DFT results

[r²SCAN] Cu2AuAl2 (C2/m, No. 12): unscreened Drude plasma energy = 6.40 eV, lowest bare plasma energy over all polarisations = 5.29 eV, lowest-energy plasmon = 15.37 eV, Q_LSP (−ε′/ε″) at 633 nm = 0.54, solar absorptivity of the opaque material = 31 %, luminous transmittance T_lum for a 10 nm thin film = 21 %